Calculations on the reaction SiHCl3(g) → SiCl3* + H* (dissociative adsorption; SiCl3 goes to the Ge atom and H to the Si atom) at neighbouring atoms of two dimers in one row (bare Si and bare Ge) on clean Si(001)-2x1 (2.36 nm² cell) with r2SCAN+rVV10 yield a d(Si–Ge) at the TS (bond formed) of 2.81 Å, a d(H–Si) at the TS (bond formed) of 1.88 Å, a TS bond length of the Si–H bond that is cleaved of 1.60 Å and a lower bound on the size of the imaginary frequency along the reaction coordinate at the TS of 86 1/cm.

With r2SCAN+rVV10, we obtain for the reaction SiH4(g) → SiH3* + H* (dissociative adsorption) at the two atoms of one dimer (bare Ge and bare Ge) on clean Ge(001)-2×1, strained by −1.5% in its plane (2.48 nm² cell) a d(Si–Ge) at the TS (bond formed) of 2.71 Å, a d(H–Ge) at the TS (bond formed) of 1.68 Å, a TS bond length of the Si–H bond that is cleaved of 1.78 Å and a lower bound on the size of the imaginary frequency along the reaction coordinate at the TS of 275 1/cm.